crystal	symmetry	case	experimental value	method	remark	result
AuP$_{2}$SbSe$_{6}$	C2, #5	in the unit cell of AgP$_{2}$SbSe$_{6}$	-	r2SCAN+D3(BJ)	doubtful	directionally averaged hole effective mass (harmonic mean) 0.595 mₑ
cubic double perovskite BiNaCs$_{2}$F$_{6}$	-	-	-	GGA-PBE	doubtful	directionally averaged hole effective mass (harmonic mean) 5.604 mₑ
MgCd$_{3}$F$_{8}$	Immm, #71	in the unit cell of MgMn$_{3}$F$_{8}$	-	GGA-PBE	-	directionally averaged hole effective mass (harmonic mean) 2.098 mₑ
TiSiC$_{2}$	P6$_{3}$mc, #186	biaxial ε$_{∥}$ = -0.8%, (11$\bar{2}$0) plane	-	SCAN	doubtful	directionally averaged hole effective mass (harmonic mean) 1.487 mₑ
3C-GaP	-	biaxially strained by +2% in the (110) plane, cell otherwise fixed	unstrained GaP (F-43m): hole mass 0.6 m_e (single value)	DFT-LDA	-	directionally averaged hole effective mass (harmonic mean) 0.183 mₑ; E$_{strain}$ 10.47 meV/atom; avg. in-plane stress (+ = tension) 4.069 GPa
Sn$_{2}$BiTaO$_{6}$	R$\bar{3}$, #148	-	-	DFT-LDA	-	directionally averaged hole effective mass (harmonic mean) 0.564 mₑ
RbKTe$_{3}$	Cmc2$_{1}$, #36	-	-	DFT-LDA	-	directionally averaged hole effective mass (harmonic mean) 0.814 mₑ
AgAl5S8	F-43m	at 3 GPa	-	GGA-PBE	-	directionally averaged hole effective mass (harmonic mean) 0.983 mₑ
GeSiO$_{4}$	P2$_{1}$, #4	in the unit cell of SnSiO$_{4}$	-	GGA-PBE	doubtful	directionally averaged hole effective mass (harmonic mean) 3.422 mₑ
Al$_{2}$InGaO$_{6}$	R3, #146	under uniaxial strain of -0.8% in the [11$\bar{2}$0] direction	-	GGA-PBEsol	doubtful	directionally averaged hole effective mass (harmonic mean) 1.647 mₑ
Mg$_{2}$GaVP$_{4}$	I$\bar{4}$, #82	-	-	r2SCAN+D3(BJ)-ATM	doubtful: the gap is so narrow that the bands may be inverted	directionally averaged hole effective mass (harmonic mean) 0.488 mₑ
CaSO$_{4}$	F$\bar{4}$3m, #216	under uniaxial strain of -1% in the [111] direction	-	RPBE	doubtful	directionally averaged hole effective mass (harmonic mean) 4.236 mₑ